First-principles data

With HSE06, we obtain for a carbon divacancy in 4H-SiC (P63mc) (on the hexagonal site of C and the quasi-cubic site of C, net spin 1 μB at charge +3 and 0 μB at charge +2) (remark: the pair isn't bound at some charges; such energies were too low in their lab check) a vertical emission energy if radiative (electron capture at charge +3) of 2.09 eV and a vertical photoionization energy (hole release from charge +3) of 1.05 eV.

With HISS, we obtain for Ti on the Hf site in HfO2 (Pca21) (net spin 2 μB at charge +2 and 1 μB at charge +1) (remark: the same atoms are lower as another defect; such values missed their lab check) a vertical emission energy if radiative (electron capture at charge +2) of 4.56 eV and a vertical photoionization energy (hole release from charge +2) of 2.40 eV.

Calculations on As on the Si site in beta-Si3N4 (P63/m) (net spin 0 μB at charge +1 and 1 μB at charge 0) with r2SCAN (remark: one charge is never the lowest (negative U); such energies were too low in their lab check) yield a vertical emission energy if radiative (electron capture at charge +1) of 0.73 eV, a vertical photoionization energy (electron release from charge 0) of 3.62 eV, a vertical emission energy if radiative (hole capture at charge 0) of 1.37 eV and a vertical photoionization energy (hole release from charge +1) of 4.26 eV.

With HISS, we obtain for Mn on the Ga site in GaN (net spin 4 μB at charge 0 and 5 μB at charge -1) (remark: such values missed their lab check) a vertical emission energy if radiative (electron capture at charge 0) of 1.56 eV, a vertical photoionization energy (electron release from charge -1) of 3.08 eV, a vertical emission energy if radiative (hole capture at charge -1) of 0.98 eV and a vertical photoionization energy (hole release from charge 0) of 2.49 eV.

Calculations on substitutional C complexed with Cu in an interstitial position in Si (net spin 0 μB at charge +1 and 1 μB at charge 0) with HISS (remark: one charge is never the lowest (negative U); the pair isn't bound at some charges; such values missed their lab check) yield a vertical emission energy if radiative (electron capture at charge +1) of 0.10 eV, a vertical photoionization energy (electron release from charge 0) of 0.16 eV, a vertical emission energy if radiative (hole capture at charge 0) of 1.26 eV and a vertical photoionization energy (hole release from charge +1) of 1.32 eV.

With HISS, we obtain for an In vacancy in InGaZnO4 (P2/m) (with its cations ordered, on the In site with 6 O neighbours at a mean 2.19 Å, net spin 2 μB at charge -1 and 1 μB at charge -2) (remark: one charge is never the lowest (negative U); such values missed their lab check) a vertical emission energy if radiative (electron capture at charge -1) of 0.79 eV, a vertical photoionization energy (electron release from charge -2) of 3.44 eV, a vertical emission energy if radiative (hole capture at charge -2) of 0.61 eV and a vertical photoionization energy (hole release from charge -1) of 3.25 eV.

Calculations on interstitial Ag in α-quartz SiO2 (P3221) (net spin 1 μB at charge +2 and 0 μB at charge +1) with HISS (remark: such values missed their lab check) yield a vertical emission energy if radiative (electron capture at charge +2) of 6.99 eV and a vertical photoionization energy (hole release from charge +2) of 1.99 eV.